First-principles data

## I2InK (space group R-3m, #166)
r²SCAN results
calculated electronic band gap: 2.86 eV

## HfO4Ti (space group P2/c, #13)
HSE results
calculated electronic band gap: 4.94 eV
observed: HfO4Ti (orthorhombic, Pbcn): optical gap 3.42 eV (film, annealed, indirect allowed transition, XPS Hf:Ti 0.38:0.62, optical absorption)

## AlF6Li2Na (space group I41/acd, #142)
DD-r2SCANH results
calculated electronic band gap: 14.26 eV

## B3LaO6 (space group R3, #146)
DD-r2SCANH with spin-orbit coupling results
calculated electronic band gap: 8.70 eV